DFT results

At the r2SCAN+rVV10 level, a bilayer of H-WSTe (S-W-Te from the bottom) with its upper layer shifted 5/12 of the cell's long diagonal from AbA AcA stacking (sites lettered from the bottom, anions in capitals, AbA BaB is at 1/3) (remark: not checked against measurements; rough, as the gap is nearly or fully closed) shows an energy relative to AbA BaB stacking of 11.54 meV per unit cell, a vdW gap d$_{vdW}$ (atomic plane to atomic plane) of 3.390 angstrom and a potential step ΔV (upper minus lower vacuum) of 2723.0 mV.